First-principles data

Task: estimate the hybrid DFT (HSE06) result for Nb6FeRh (Pm-3).
Answer: formation energy -0.05 eV atom⁻¹

Task: estimate the DFT-PBEsol result for WCu$_{2}$S$_{5}$ (C2/m).
Answer: formation energy -0.17 eV atom⁻¹

Q: What does DFT-PBEsol give for ZnSrOTe (P6$_{3}$mc)?
A: The formation energy is -1.65 eV atom⁻¹.

Task: estimate the GAM result for Zn$_{3}$Hg$_{4}$MgTe$_{8}$ (P3m1) (remark: doubtful: it includes the strain energy of another functional's geometry).
Answer: formation energy -0.15 eV atom⁻¹

Q: What does DFT (r2SCAN) give for Ta$_{2}$TiZrSi$_{4}$Ge$_{4}$ (Pmm2)?
A: The formation energy is -0.33 eV atom⁻¹.

Task: estimate the DFT (LDA) result for Pd2CuAl4 (R-3m) (remark: doubtful: it includes the strain energy of another functional's geometry).
Answer: formation energy -0.58 eV atom⁻¹

Q: What does TM give for Pt$_{2}$Ta$_{2}$S$_{6}$TeSe (Cm) (remark: doubtful: it includes the strain energy of another functional's geometry)?
A: The formation energy is -0.60 eV atom⁻¹.

Q: What does hybrid DFT (HSE06) give for MnFeCoNi5 (Amm2)?
A: The formation energy is -0.24 eV atom⁻¹.

Task: estimate the DFT (r2SCAN) result for AlIn$_{4}$N$_{3}$P$_{2}$ (Cm).
Answer: formation energy -0.28 eV atom⁻¹

Q: What does vdW-DF3-opt2 give for PtSnHfTe$_{6}$ (P3m1)?
A: The formation energy is -0.43 eV atom⁻¹.

Q: What does optB88-vdW give for Mn4VPtC2 (Immm) (remark: doubtful: it includes the strain energy of another functional's geometry)?
A: The formation energy is -0.22 eV atom⁻¹.

Q: What does RPA@r²SCAN give for Ta$_{3}$Sc (Fm$\bar{3}$m) (remark: doubtful: it includes the strain energy of another functional's geometry)?
A: The formation energy is 0.24 eV atom⁻¹.

Q: What does DFT-PBEsol give for PtMn7 (P-6m2)?
A: The formation energy is -0.08 eV atom⁻¹.

Task: estimate the WC result for Ga$_{3}$In$_{2}$N$_{3}$Sb$_{2}$ (R3m) (remark: doubtful: it includes the strain energy of another functional's geometry).
Answer: formation energy -0.15 eV atom⁻¹

Q: What does hybrid DFT (HSE06) give for AuGeSb (F-43m)?
A: The formation energy is 0.12 eV atom⁻¹.

Task: estimate the RPA@r²SCAN result for Ni$_{3}$MoSi$_{5}$ (P3m1).
Answer: formation energy -0.17 eV atom⁻¹

Task: estimate the hybrid DFT (HSE06) result for Cr6SnP (Pm-3).
Answer: formation energy 0.79 eV atom⁻¹

Q: What does SOGGA give for MgZr2Pt9 (P4/mmm) (remark: doubtful: it includes the strain energy of another functional's geometry)?
A: The formation energy is -0.91 eV atom⁻¹.

Task: estimate the DFT-PBEsol result for A15 IrV$_{3}$.
Answer: formation energy -0.51 eV atom⁻¹

Task: estimate the DFT (r2SCAN) result for Ni$_{4}$In (Immm).
Answer: formation energy 0.03 eV atom⁻¹

Q: What does DFT (r2SCAN) give for LaAgSe (P4/nmm)?
A: The formation energy is -1.04 eV atom⁻¹.

Q: What does hybrid DFT (HSE06) give for Sn$_{3}$ZnBa (I4mm) (remark: doubtful: it includes the strain energy of another functional's geometry)?
A: The formation energy is -0.38 eV atom⁻¹.

Q: What does DFT-PBE give for Sn$_{2}$GaV$_{2}$ (Cmce)?
A: The formation energy is -0.12 eV atom⁻¹.

Q: What does DFT (r2SCAN) give for GaScHf$_{6}$N (F$\bar{4}$3m)?
A: The formation energy is -0.46 eV atom⁻¹.

Task: estimate the DFT (LDA) result for Bi$_{5}$Cu$_{4}$Y$_{2}$ (I4/mmm) (remark: doubtful: it includes the strain energy of another functional's geometry).
Answer: formation energy -0.21 eV atom⁻¹

Q: What does DFT (LDA) give for HgMoO4 (P2/c)?
A: The formation energy is -1.75 eV atom⁻¹.

Task: estimate the DFT (r2SCAN) result for Hg$_{4}$Rh$_{3}$Ru$_{3}$Cr$_{2}$ (Pmmm) (remark: doubtful: it includes the strain energy of another functional's geometry).
Answer: formation energy 0.28 eV atom⁻¹

Q: What does optPBE-vdW give for Ga$_{3}$AgAs$_{2}$Te$_{2}$ (P$\bar{4}$m2)?
A: The formation energy is -0.27 eV atom⁻¹.

Q: What does DFT (LDA) give for Sc4AgCu2Zn (R-3m)?
A: The formation energy is -0.29 eV atom⁻¹.

Task: estimate the AM05 result for Al$_{2}$CoIr$_{2}$ReTi$_{2}$ (P$\bar{4}$m2).
Answer: formation energy -0.74 eV atom⁻¹

Task: estimate the PET-OMAD-S (machine-learned potential) result for ordered Ga$_{0.875}$Al$_{0.125}$Te (P3m1) (remark: doubtful: it includes the strain energy of another functional's geometry).
Answer: formation energy -0.31 eV atom⁻¹

Q: What does TM give for BeHg$_{3}$S$_{2}$Se$_{2}$ (Cmm2) (remark: doubtful: it includes the strain energy of another functional's geometry)?
A: The formation energy is -0.29 eV atom⁻¹.